Computed values

| Formula | Case | Theory | Remark | Result |
|---|---|---|---|---|
| metal-ferroelectric-metal stack of (111)-oriented Pca2_1 Hf0.5Zr0.5O2 and Ir(111) electrodes at zero bias | 6 cation planes thick, ordered alloy, fcc Ir strained to fit the film, abrupt single-domain model, polarization counted from cubic fluorite, with 1/2 O added for each outermost cation at its top interface, polarized toward the top interface | PBEsol on r2SCAN+rVV10 geometries | the same calculation in HSE06 missed its lab check | n-type Schottky barrier with polarisation pointing away from the interface 1.89 eV; electron Schottky barrier height with polarization pointing toward the interface 2.28 eV; hole barrier height for polarization directed away from the interface 2.15 eV; p-type Schottky barrier with polarisation pointing towards the interface 1.76 eV |
| wurtzite-phase Al0.67Sc0.33N(0001) layer between two platinum (111) contacts held at the same potential | 8 cation planes, zigzag-chain alloy, strained fcc platinum electrodes, atomically sharp interfaces, single domain, Ta interlayer substituting the first metal plane of the top electrode, polarization pointing away from the top electrode | r2SCAN+rVV10 | the same calculation in HSE06 missed its lab check; an electrode reconstructed | n-type Schottky barrier with polarisation pointing away from the interface 0.80 eV; electron Schottky barrier height with polarization pointing toward the interface 2.27 eV; hole barrier height for polarization directed away from the interface 2.60 eV; p-type Schottky barrier with polarisation pointing towards the interface 1.14 eV |
| MFM capacitor at V = 0 (film: Pca21 Hf0.5Zr0.5O2 (001), both electrodes: IrO2 (100) with O termination) | 8 cation planes thick, ordered alloy, rutile IrO2 strained to fit the film, abrupt single-domain model, polarization counted from cubic fluorite, with 1 O removed for each outermost cation at its top interface, polarized toward the top interface | r2SCAN+rVV10 | the same calculation in HSE06 missed its lab check; some inner layers became tetragonal or distorted; an electrode reconstructed | n-type Schottky barrier with polarisation pointing away from the interface 3.61 eV; electron Schottky barrier height with polarization pointing toward the interface 1.67 eV; hole barrier height for polarization directed away from the interface 0.99 eV; p-type Schottky barrier with polarisation pointing towards the interface 2.94 eV |
| HfO2(100) thin-film capacitor (tetragonal P42/nmc phase, Rh(110) electrodes, short-circuited) | 8 cation monolayers, lattice of the polar phase, pc indices, fourfold axis in the plane, pointing along the polar phase's long axis, fcc Rh pseudomorphically strained to the film, abrupt interfaces, one domain | PBEsol with a finer k-mesh on r2SCAN+rVV10 geometries | the same calculation in HSE06 missed its lab check | electron barrier height averaged over both interfaces 1.93 eV; mean VBO of the two electrode interfaces (E_F − E_V) 2.65 eV |